Q: What does HISS give for Mo₄AuGeC₂ in P6̄m2 ([112̄0] axis strained uniaxially by -1.6%)?
A: The mean density of states in a window of roughly ±0.2 eV centred on E_F is 0.370 states/eV per atom, the strain energy E_s is 2.931 meV/atom and the σ (uniaxial, tension positive) is -4.487 GPa.

Q: What does OFR2 give for dizirconium silicide in I4/mmm?
A: The mean density of states in a window of roughly ±0.2 eV centred on E_F is 0.588 states/eV per atom and the total-energy difference E − E_I4/mcm is 90.73 meV/atom.

Task: estimate the MACE-MPA-0 (machine-learned potential) result for Pt₃Ni₅ intermetallic in I4̄m2.
Answer: bulk modulus 218 GPa

Q: What does PBEsol give for AgFeClBr₃ in P1 (remark: doubtful)?
A: The directionally averaged hole effective mass (harmonic mean) is 1.720 m₀.

Task: estimate the PET-MAD-S 1.6+D3(BJ) (machine-learned potential) result for C10H6N4O4 in Fmmm (remark: without LO-TO splitting).
Answer: highest phonon wavenumber at q = 0 (without LO–TO splitting) 3190 cm⁻¹

Task: estimate the LDA result for USn intermetallic in I4₁/amd.
Answer: net magnetization 1.10 μB/atom

Q: What does GW (G0W0@PBEsol) give for lithium hexafluorostannate in P321 (biaxial ε_∥ = -1%, (101̄0) plane) (remark: doubtful: the cell may not be fully relaxed)?
A: The theoretical band gap E_g is 9.61 eV.

Task: estimate the optPBE-vdW result for Y5P in R-3m.
Answer: atomic volume 30.5 Å^3/atom